Calculations on an atomically thin sheet of PbSe2Te2Ti with rVV10 (remark: doubtful) yield a work function of 5.35 eV. With PBE, we obtain for a sheet of Ti2Si2S4TeSe3 (on the lattice of Sn2Si2S4TeSe3) (remark: doubtful: a control may not isolate what it is meant to, or may not be quite as described) a work function of 5.41 eV. With rSCAN, we obtain for an atomically thin sheet of S2W (uniaxial strain ε_xx = +3%, x ∥ shortest lattice vector) a work function of 6.04 eV. With PBEsol, we obtain for an atomically thin sheet of BrCILa2N (remark: doubtful) a work function of 4.72 eV.